Calculated properties

Formula  Case  Theory  Remark  Result
Si(110) surface with each topmost Si atom bonded to one H atom  etch step (*Si)(*SiH)SiF2 → the surface without it + SiF2(g) (SiF2 leaving; once the site has reacted with 1 HF), A_cell = 1.25 nm²  RPBE//r2SCAN+rVV10  r2SCAN+rVV10 missed its lab check on barriers  activation energy 1.90 eV; reverse activation energy relative to the adsorbed products 0.91 eV
α-cristobalite SiO2(101) with 4.9 single silanols per nm²  reaction O-Hf(C5H5)(NMe2)2* + H2O → O-Hf(NMe2)2(OH)* + CpH (co-reactant's ligand exchange; following O-H* + HfCp(NMe2)3 → O-Hf(C5H5)(NMe2)2* + HNMe2; the grafted Hf is bonded to one O of the surface), 1.63 nm² cell  r2SCAN+rVV10  this method missed its lab check on barriers; a higher saddle may lie on the way  barrier height referenced to the adsorbed state 1.07 eV; transition-state energy relative to the separated reactants 0.28 eV; reverse activation energy from the adsorbed products 0.57 eV